Calculated properties

formula	symmetry	functional	result
B2BaO6Zn2	P212121	r²SCAN	O 2p orbital occupancy per atom 5.2; DOS-weighted average of E − E_VBM over occupied O 2p states -2.88 eV
MgMoO6Ti	P42nm	r²SCAN	Ti 3d orbital occupancy per atom 1.9; DOS-weighted average of E − E_VBM over occupied Ti 3d states -3.64 eV; Mo 4d orbital occupancy per atom 3.3; DOS-weighted average of E − E_VBM over occupied Mo 4d states -4.82 eV; O 2p orbital occupancy per atom 4.9; DOS-weighted average of E − E_VBM over occupied O 2p states -2.81 eV